[r2SCAN] YbTaO4 (C2/c): modulus of the Yb atomic spin moment with SO coupling = 0.87 μ_B, net spin moment with SOC = 0.92 μB per formula unit